At the r2SCAN level, the C_Si–Cl_i pair in c-elemental silicon (charge +1, C1 symmetry, atom: the defect's Cl, with 2 Si as neighbours) shows a bond angle θ(Si-Cl-Si) of 138 deg.